Simulation summary

adsorbed H2 on the Si-terminated (10-12) surface of TaSi2 at a preadsorbed Si coverage of 11.8 atoms nm⁻², lateral cell area: 1.53 nm²
functional: rev-vdW-DF2
remark: this method missed its lab check on clean surfaces
chemisorption or physisorption energy (negative if bound): -0.08 eV
ΔΔE_ads vs. clean surface (positive = weaker binding): -0.02 eV

gallium arsenide [F-43m], ordered alloy formed by replacing 1 out of every 8 As atoms with Bi, F-43m Ga8As7Bi cell, zero net charge, (111)[11-2] shear deformation with all other strains free to relax
functional: r²SCAN
change in volume when sheared to 1.4% strain: 0.0 %
change in volume when sheared to 3.5% strain: 0.0 %
change in volume when sheared to 7% strain: 0.0 %
change in volume when sheared to 10.5% strain: -0.1 %
change in volume when sheared to 14% strain: -0.3 %
change in volume when sheared to 17.5% strain: -0.5 %